Calculated properties

rhombohedral Rb$_{2}$SeCl$_{3}$I$_{3}$ (#160), P = 6 GPa by GGA-PBEsol => unit-cell edge length a 7.123 Å, unit-cell parameter c 16.89 Å, density 4.947 g/cc, mean nearest-neighbour (NN) spacing 2.738 Å, minimum first-shell distance around Cl 2.454 Å, distance from Cl to its farthest first-shell neighbor 2.454 Å
monoclinic tungsten molybdenum sulfide (W$_{2}$MoS$_{6}$) (#8), biaxially strained by -1.2% in the (001) plane by PBE+D3(BJ) => unit-cell edge length a 12.03 Å, b-axis length 3.118 Å, unit-cell parameter c 9.432 Å, density 7.142 g/cc, mean nearest-neighbour (NN) spacing 2.397 Å, minimum first-shell distance around W 2.396 Å
orthorhombic TaVCN (#25), uniaxially strained by +0.75% along [100] by r²SCAN => unit-cell edge length a 2.788 Å, b-axis length 2.906 Å, unit-cell parameter c 9.949 Å, density 10.63 g/cc, mean nearest-neighbour (NN) spacing 2.153 Å, minimum first-shell distance around Ta 2.186 Å
trigonal TaSnS$_{2}$Se$_{2}$ (#156) by PBE+D3(BJ) => unit-cell edge length a 3.575 Å, unit-cell parameter c 11.86 Å, density 6.599 g/cc, mean nearest-neighbour (NN) spacing 2.569 Å, minimum first-shell distance around Sn 2.560 Å, distance from Sn to its farthest first-shell neighbor 2.661 Å
GeS, sheet by GGA-PBE => unit-cell edge length a 3.486 Å, mean nearest-neighbour (NN) spacing 2.429 Å, thickness excluding van der Waals radii 1.361 Å
cubic intermetallic TiNb$_{3}$Li$_{4}$ (#229) by GGA-PBEsol => unit-cell edge length a 6.190 Å, density 4.962 g/cc, mean nearest-neighbour (NN) spacing 2.680 Å, minimum first-shell distance around Li 2.680 Å, distance from Li to its farthest first-shell neighbor 2.680 Å
rhombohedral lithium manganese oxide (LiMn$_{4}$O$_{8}$) (#166), uniaxially strained by -1% along [0001] by GGA-PBEsol => unit-cell edge length a 5.639 Å, unit-cell parameter c 14.88 Å, density 4.312 g/cc, mean nearest-neighbour (NN) spacing 1.922 Å, minimum first-shell distance around O 1.892 Å, distance from O to its farthest first-shell neighbor 1.926 Å
AuAgCu2In2 (P-6m2) by GGA-PBE => unit-cell edge length a 4.703 Å, unit-cell parameter c 5.664 Å, density 10.13 g/cc, mean nearest-neighbour (NN) spacing 2.713 Å
monoclinic WMoSSe$_{3}$ (#8), biaxially strained by -0.8% in the (100) plane by PBE+D3(BJ) => unit-cell edge length a 25.98 Å, b-axis length 3.220 Å, unit-cell parameter c 5.572 Å, density 8.003 g/cc, mean nearest-neighbour (NN) spacing 2.481 Å, minimum first-shell distance around Mo 2.405 Å
rhombohedral Ge$_{3}$Si$_{3}$N$_{8}$ (#146) by GGA-PBEsol => unit-cell edge length a 9.409 Å, unit-cell parameter c 5.778 Å, density 4.658 g/cc, mean nearest-neighbour (NN) spacing 1.771 Å, minimum first-shell distance around N 1.738 Å, distance from N to its farthest first-shell neighbor 1.867 Å
monoclinic zinc cadmium oxide (ZnCdO$_{2}$) (#8), biaxially strained by +2% in the (010) plane by GGA-PBE => unit-cell edge length a 12.80 Å, b-axis length 3.361 Å, unit-cell parameter c 6.165 Å, density 5.943 g/cc, mean nearest-neighbour (NN) spacing 2.062 Å, minimum first-shell distance around Zn 1.985 Å
monoclinic NbPt$_{3}$S$_{6}$Se$_{2}$ (#10) by PBE+D3(BJ) => unit-cell edge length a 5.163 Å, b-axis length 3.567 Å, unit-cell parameter c 12.20 Å, density 7.605 g/cc, mean nearest-neighbour (NN) spacing 2.432 Å, interaxial angle β in the conventional cell 90.29 deg
cubic silver lithium scandium fluoride (Ag$_{2}$LiScF$_{6}$) (#225), P = 6 GPa by GGA-PBE => unit-cell edge length a 7.842 Å, density 5.257 g/cc, mean nearest-neighbour (NN) spacing 2.101 Å
triclinic potassium copper manganese fluoride (KCuMnF$_{6}$) (#2) by PBE+U => unit-cell edge length a 6.854 Å, b-axis length 7.444 Å, unit-cell parameter c 7.460 Å
trigonal intermetallic In$_{2}$NiSn (#156) by GGA-PBE => unit-cell edge length a 3.393 Å, unit-cell parameter c 9.171 Å, density 7.390 g/cc, mean nearest-neighbour (NN) spacing 2.823 Å, minimum first-shell distance around In 2.680 Å, distance from In to its farthest first-shell neighbor 3.462 Å
HfTi2IrSi4 (Pm), +2.4% biaxial strain in the (001) plane by r²SCAN => unit-cell edge length a 5.105 Å, b-axis length 3.868 Å, unit-cell parameter c 6.185 Å, density 7.873 g/cc, mean nearest-neighbour (NN) spacing 2.539 Å, minimum first-shell distance around Hf 2.662 Å